Crystal, Case, Theory, Remark, "Core-level C 1s binding-energy shift (relative to C bonded to H, 2 C and Zr in gaseous ZrCp(NMe2)3) [eV]", "Initial-state part of the C 1s shift (relative to C bonded to H, 2 C and Zr in gaseous ZrCp(NMe2)3) [eV]", "Final-state (screening) part of the C 1s shift (relative to C bonded to H, 2 C and Zr in gaseous ZrCp(NMe2)3) [eV]"
low-cristobalite SiO2 (101) facet terminated by single silanols at 4.9/nm², "C atom (in C11H24N3Zr; bonded to H, 2 C and Zr; one of 5 alike) of reacted ZrCp(NMe2)3 (turned into C11H24N3Zr (with H from the slab, on O)), coverage = 0.61/nm2", r2SCAN ΔSCF on r2SCAN+rVV10 geometries, not checked against measurements; other products may be lower, 0.55, 1.10, -0.55